DFT results

Q: What does r2SCAN give for Ca3MnCo2Ru3P6 (F222) (remark: doubtful: it includes the strain energy of another functional's geometry)?
A: The energy of mixing from CaMnRuP2 and CaCoRuP2 in the I-4m2 structure is -3.194 meV/atom.